With r2SCAN+D3(BJ)-ATM, we obtain for Sc<sub>6</sub>O (space group P-31m) (-3% uniaxial strain along [0001]) a theoretical band gap of 0.00 eV.